First-principles data

## tetragonal RhZrHf4 (P4/mmm)
HSE06 results
calculated band-gap energy: 0.00 eV

## tetragonal Cs4OBrI (I4mm)
PBEsol results
remark: doubtful
directionally averaged hole effective mass (harmonic mean): 1.010 mₑ

## orthorhombic Mg3CdTeSSe2 (Amm2)
SevenNet-0 (machine-learned potential) results
average volume per atom: 28.2 Å^3/atom

## SrOs2O6 (P-31m)
PBEsol results
average volume per atom: 13.7 Å^3/atom